First-principles data

compound  system  functional  remark  result
clean Mo(110)  HfCl4 adsorbed on a full inhibitor layer of butylphosphonic acid (bound by BuPO3H2 → PC4H10O3* + ½ H2; 5.9 per nm²), 1.54 nm² cell, gas at 10 Pa  transition-state theory on r2SCAN+rVV10  not checked against measurements; with estimated vibrations  log10 of the equilibrium site occupancy (fraction of sites) by the intact molecule at 250 °C, neglecting reactions -10.0
clean (100) surface of TiN  tricarbonyl(trimethylenemethane)ruthenium adsorbed on a full inhibitor layer of trichloro(propyl)silane (bound by Si(nPr)Cl3 → SiC3H7Cl2* + Cl*; 1.7 per nm²), less one molecule per cell,, 1.78 nm² cell, gas at 10 Pa  transition-state theory on r2SCAN+rVV10  not checked against measurements; its electronic state is in doubt; with estimated vibrations  log10 of the equilibrium site occupancy (fraction of sites) by the intact molecule at 250 °C, neglecting reactions -2.7
Cl-terminated α-cristobalite SiO2(101) (4.9 Cl/nm²)  aniline adsorbed, 1.63 nm² cell, gas at 10 Pa  transition-state theory on ωB97M-V//r2SCAN+rVV10  not checked against measurements  log10 of the equilibrium site occupancy (fraction of sites) by the intact molecule at 250 °C, neglecting reactions -8.5
a-HfO2 (6.7 OH/nm²)  H2O adsorbed on a full inhibitor layer of 3-hexyne (bound by hexyne + H* → C6H11*; 2.5 per nm²), 1.19 nm² cell, gas at 10 Pa  transition-state theory on rev-vdW-DF2//r2SCAN+rVV10  r2SCAN+rVV10 missed its lab check on layers' densities and losses; one patch of a glass that a learned potential made  log10 of the equilibrium site occupancy (fraction of sites) by the intact molecule at 250 °C, neglecting reactions -4.1
a-TiO2 (4.1 OH/nm²)  H2 adsorbed on a full inhibitor layer of acetic acid (bound by AcOH + OH* → C2H3O2* + H2O; 4.1 per nm²), 1.46 nm² cell, gas at 10 Pa  transition-state theory on r2SCAN+rVV10  this method missed its lab check on layers' densities and losses; one patch of a glass that a learned potential made  log10 of the equilibrium site occupancy (fraction of sites) by the intact molecule at 250 °C, neglecting reactions -7.8
amorphous Si3N4 film surface with NH2 and NH site densities of 4.3 and 4.3 nm⁻², respectively  HfCl4 adsorbed on a full inhibitor layer of butanoic acid (bound by nPrCOOH + NH2* → C4H7O2* + NH3; 4.3 per nm²), less one molecule per cell,, 1.16 nm² cell, gas at 10 Pa  transition-state theory on r2SCAN+rVV10  not checked against measurements; one patch of a glass that a learned potential made; the slab has a lower form; with estimated vibrations  log10 of the equilibrium site occupancy (fraction of sites) by the intact molecule at 250 °C, neglecting reactions 0.0
clean W(110)  tetraisopropoxohafnium adsorbed on a full inhibitor layer of aniline (bound by aniline → C6H6N* + ½ H2; 2.0 per nm²), less one molecule per cell,, 1.48 nm² cell, gas at 10 Pa  transition-state theory on optB88-vdW//r2SCAN+rVV10  not checked against measurements; with estimated vibrations  log10 of the equilibrium site occupancy (fraction of sites) by the intact molecule at 250 °C, neglecting reactions 0.0
clean Cu(111)  SiH2I2 adsorbed, 0.88 nm² cell, gas at 10 Pa  transition-state theory on rev-vdW-DF2//r2SCAN+rVV10  this method missed its lab check on desorption; the adsorbed molecule has a nearly broken bond  log10 of the equilibrium site occupancy (fraction of sites) by the intact molecule at 250 °C, neglecting reactions 0.0
clean Ru(0001)  isopropoxodimethylaluminium adsorbed on a full inhibitor layer of aniline (bound by aniline → C6H6N* + ½ H2; 1.9 per nm²), less one molecule per cell,, 1.57 nm² cell, gas at 10 Pa  transition-state theory on rev-vdW-DF2//r2SCAN+rVV10  not checked against measurements; with estimated vibrations  log10 of the equilibrium site occupancy (fraction of sites) by the intact molecule at 250 °C, neglecting reactions 0.0
Ru(0001) surface covered by disordered RuO2 with 3.8 OH/nm² (Ru native-oxide model)  RuO4 adsorbed, 1.57 nm² cell, gas at 10 Pa  transition-state theory on optB88-vdW//r2SCAN+rVV10  not checked against measurements; a structure isn't fully relaxed; includes a rearrangement of the surface; its electronic state is in doubt; one patch of a glass that a learned potential made  log10 of the equilibrium site occupancy (fraction of sites) by the intact molecule at 250 °C, neglecting reactions 0.0
a-Al2O3 (7.2 OH/nm²)  Mo(CO)6 adsorbed on a full inhibitor layer of 1,3-dimethylimidazol-2-ylidene (bound by IMe → IMe*; 0.9 per nm²), 1.11 nm² cell, gas at 10 Pa  transition-state theory on rev-vdW-DF2//r2SCAN+rVV10  not checked against measurements; one patch of a glass that a learned potential made; the slab has a lower form; with estimated vibrations  log10 of the equilibrium site occupancy (fraction of sites) by the intact molecule at 250 °C, neglecting reactions -6.8
model native oxide of Cu: Cu2O(100), bridging OH coverage 5.6 per nm²  HfCl4 adsorbed, 1.43 nm² cell, gas at 10 Pa  transition-state theory on rev-vdW-DF2//r2SCAN+rVV10  not checked against measurements  log10 of the equilibrium site occupancy (fraction of sites) by the intact molecule at 250 °C, neglecting reactions -1.1
amorphous MoO3 with 4.1 × 10¹⁴ OH/cm² (model of Mo native oxide)  tricarbonyl(cycloheptatriene)molybdenum adsorbed, 1.46 nm² cell, gas at 10 Pa  transition-state theory on optB88-vdW//r2SCAN+rVV10  not checked against measurements; an electron probably moves on adsorption; one patch of a glass that a learned potential made  log10 of the equilibrium site occupancy (fraction of sites) by the intact molecule at 250 °C, neglecting reactions -2.2
a-InGaZnO4 (6.9 OH/nm²)  MoO2Cl2 adsorbed, 1.16 nm² cell, gas at 10 Pa  transition-state theory on rev-vdW-DF2//r2SCAN+rVV10  not checked against measurements; one patch of a glass that a learned potential made; the adsorbed molecule has a nearly broken bond; the slab has a lower form  log10 of the equilibrium site occupancy (fraction of sites) by the intact molecule at 250 °C, neglecting reactions -0.7
clean (110) surface of NiAl  HfCl4 adsorbed on a full inhibitor layer of aniline (bound by aniline → C6H6N* + ½ H2; 4.3 per nm²), 0.92 nm² cell, gas at 10 Pa  transition-state theory on r2SCAN+rVV10  not checked against measurements; with estimated vibrations  log10 of the equilibrium site occupancy (fraction of sites) by the intact molecule at 250 °C, neglecting reactions -9.3
a-Ta2O5 (4.7 OH/nm²)  MoO2Cl2 adsorbed on a full inhibitor layer of bis(dimethylamino)dimethylsilane (bound by SiMe2(NMe2)2 + H* → SiC4H12N* + C2H7N; 3.1 per nm²), 1.27 nm² cell, gas at 10 Pa  transition-state theory on optB88-vdW//r2SCAN+rVV10  not checked against measurements; one patch of a glass that a learned potential made; the slab has a lower form; with estimated vibrations  log10 of the equilibrium site occupancy (fraction of sites) by the intact molecule at 400 °C, neglecting reactions -7.2
AlN(0001), with NH2 on three in four of the top Al atoms and NH3 on the rest  (cyclopentadienyl)tris(dimethylamido)hafnium adsorbed, 1.00 nm² cell, gas at 10 Pa  transition-state theory on r2SCAN+rVV10  not checked against measurements; the polar slab has an unscreened field  log10 of the equilibrium site occupancy (fraction of sites) by the intact molecule at 250 °C, neglecting reactions -8.5